First-principles data

Within HSE06 hybrid DFT, As2K2Na2Zn in R-3m, #166 is found to have a calculated VBM–CBM gap of 1.3 eV.
F11NiRh2 in Iba2, #45 was studied in HSE06 hybrid DFT, where its calculated VBM–CBM gap equals 0.4 eV.